Simulation summary

Within a mean-field microkinetic model on r2SCAN+rVV10//rev-vdW-DF2 (worse than guessing on published processes), thermal ALD of Rh on Rh(111) from [RhCl(CO)2]2, then HI, then H2 (doses: 10 Pa for 2 s then 100 Pa for 10 s then 100 Pa for 10 s, with 5 s purges) (remark: this model missed its lab check; the model has no sink for the precursor's carbon, so any that stays limits growth; the slab's lower magnetic state isn't used; self-limited growth) is found to have a net GPC (Rh, 200 °C) of 4.1 atoms/nm² and a net GPC (Rh, 300 °C) of 5.0 atoms/nm².